{"formula": "V₂PdAuS₄", "sg": "P-31m, trigonal", "xc": "PET-MAD-S 1.6 (machine-learned potential)", "aggregate shear-wave velocity V_S [km/s]": 2.768, "Debye characteristic temperature from elastic data [K]": 362.3}
{"formula": "BaMnS₂O₈", "sg": "R-3, rhombohedral", "xc": "WC", "maximum spin magnetic moment on a single atom [μB]": 4.597}
{"formula": "Rb₂K₂CdBi₂", "sg": "R-3m, rhombohedral", "xc": "r2SCAN", "formation energy [eV per atom]": -0.49}
{"formula": "KCdCO₃Cl", "sg": "P-6m2, hexagonal", "xc": "SCAN", "conduction-band effective mass [m0]": 0.36}